Calculated properties

We ran transition-state theory on rev-vdW-DF2//r2SCAN+rVV10 on Mo(CO)6 adsorbed on a full inhibitor layer of benzenethiol (bound by PhSH + NH2* → C6H5S* + NH3; 3.4 per nm²) on a-Si3N4 with 4.3 NH2/nm² and 4.3 NH/nm² (1.16 nm² supercell, gas pressure 10 Pa) (remark: not checked against measurements; one patch of a glass that a learned potential made; the slab has a lower form; with estimated vibrations) and found that its log10 of the equilibrium fractional coverage by the intact molecule at 250 °C, ignoring reactions is -9.8.